DFT results

| Compound | Space group | System | Method | Remark | Ionization potential [eV] |
|---|---|---|---|---|---|
| 2H delafossite CuAlO2 (10-10) surface | - | d_slab = 4.9 Å | N12-SX | - | 5.2 |
| Ag1 Al1 O2 (110) surface | I-42d | d_slab = 8.7 Å | BLYP | - | 5.7 |
| SrBiO2Cl | P21/m | (010) surface, 4.2 Å film | HSE | - | 6.6 |
| Cd1 F4 Rb2 (001) surface | I4/mmm | d_slab = 20.7 Å | sX-LDA | - | 7.8 |
| Pb3 S2 Se4 Sn3 (10-10) surface | P-3m1 | d_slab = 3.6 Å | HSE | - | 4.9 |
| PdS | P42/mmc | (101) surface, 9.1 Å film | HSE | - | 6.1 |
| F4 Fr5 H1 (100) surface | I4/m | d_slab = 9.7 Å | TASK | - | 2.8 |
| Li2ZrO3 | Cmmm | (010) surface, 9.5 Å film | GGA-PBEsol | - | 6.0 |
| Pb7 S2 Se2 Te3 (100) surface | P-1 | d_slab = 8.9 Å | AM05 | - | 4.4 |
| Ga2 Ge1 Mg1 O6 (010) surface | C2/c | d_slab = 10.4 Å | r²SCAN | - | 7.8 |
| Al2 H4 O9 Si2 | P1 | 2D slab, 2 layers thick | PBEsol+D3(BJ) | doubtful | 8.2 |
| monoclinic HfO2 (100) surface | P21/c | d_slab = 5.0 Å | LDA | - | 7.7 |
| InGeBr3 | R-3 | (10-11) surface, 12.2 Å film | optB88-vdW | - | 5.5 |
| Rb2ZrCl4Br2 | I4/m | (101) surface, 17.9 Å film | r2SCAN+rVV10 | - | 7.1 |
| Cd1 O6 Sr2 Te1 (010) surface | C2/m | d_slab = 11.5 Å | LDA | - | 6.4 |
| Ag2 Ge1 Mg1 Te4 (100) surface | I-42m | d_slab = 9.5 Å | HSE | - | 5.7 |
| F2 H1 Na1 (001) surface | Pnnm | d_slab = 6.9 Å | GGA-PBEsol | - | 8.3 |
| ordered InP0.6As0.4 (100) surface | C2 | d_slab = 14.1 Å | r²SCAN | - | 4.6 |
| Ag1 Sc1 Se2 (001) surface | P212121 | d_slab = 13.1 Å | GGA-PBEsol | - | 5.7 |
| ordered Mg0.2Hg0.8S0.2Te0.8 (100) surface | I-4m2 | d_slab = 6.8 Å | PBEsol+D3 | - | 5.1 |
| ordered Ge0.25Si0.75 (110) surface | I-42d | 11.6 Å thick hydrogen-passivated film | LAK | - | 4.8 |
| As1 Ba2 Ga1 P1 (100) surface | Pmmn | d_slab = 8.6 Å | r2SCAN+SOC | - | 3.9 |
| Nb2Sn3S10 | C2/m | sheet, 2 layers | r2SCAN+D3(BJ) | - | 5.9 |
| RbHS | R3m | (11-20) surface, 12.9 Å film | r²SCAN | - | 4.8 |
| Li1 O3 Sb1 (11-20) surface | R-3c | d_slab = 10.4 Å | r²SCAN | - | 7.7 |
| Al4 N1 P3 (11-20) surface | R3m | d_slab = 9.2 Å | BEEF-vdW | - | 5.8 |
| Cl1 Co1 F1 | P21/m | 2D slab, 2 layers thick | mTASK | - | 6.4 |
| BaCoO3 | Cmcm | (100) surface, 5.7 Å film | HSEsol | doubtful: this k-mesh is coarse for a metal | 5.1 |
| RuSbAs | P21/c | (010) surface, 12.8 Å film | HSE | - | 5.2 |
| Mg2 O3 Zn1 (010) surface | Ama2 | d_slab = 4.0 Å | HISS | - | 7.1 |
| Br2 Cl2 Cu1 Rb2 (001) surface | Cmce | d_slab = 10.7 Å | HSE | - | 7.2 |
| ordered Cd0.4Hg0.6S0.2Te0.8 (010) surface | Cm | d_slab = 4.5 Å | optPBE-vdW | - | 5.4 |